First-principles data

- O2 interstitial in melt-quenched amorphous InGaZnO4 (quench rate: 3 K/ps), charge -2, as a peroxide ion, with O bonded to Zn at 1.95 Å, Zn at 2.25 Å, In at 2.44 Å, and O bonded to In at 2.21 Å, In at 2.34 Å, Zn at 2.38 Å: DFT-r2SCAN (remark: a learned potential made the glass) d_O–O 1.504 Å, ω_max of the defect (harmonic, host fixed) 829 cm^-1, mean QTAIM charge of those O atoms -0.71 e